DFT results

We ran DFT-PBEsol on the band of the Al-N stretch of NH2 bonded to Al and Hf (mixed with the antisymmetric Al-N stretch of NH bonded to three Al; one mode per cell) at the reacting site after the step N-H* + HfCl4 → N-HfCl3* + HCl on AlN(10-10) with NH2 and H coadsorbed one per site on all first-layer Al and N atoms respectively (0.9 nm² cell) (remark: not checked against measurements; the product may have lower forms; rough, from few k-points) and found that its integrated IR absorption intensity per cell, summed over both in-plane polarisations is 64 km/mol.
We ran DFT-PBEsol on the band of the bend of OH bonded to two Zr (the highest in wavenumber of 4 such; 3 modes per cell) at the reacting site before the step O-H* + SiMe3(NMe2) → O-SiMe3* + HNMe2 on hydroxylated monoclinic ZrO2(001), with 7.5 bridging OH per nm² (1.1 nm² cell) (remark: not checked against measurements) and found that its IR intensity per cell from the dynamic dipole normal to the surface is 3.6 km/mol.